When MoCrO4 in Cmm2, orthorhombic is calculated with MACE-MPA-0 (machine-learned potential) (remark: doubtful: it relaxed to a cell whose proportions differ from the given one's by over 8%), the average volume per atom is 11.2 Å3/atom.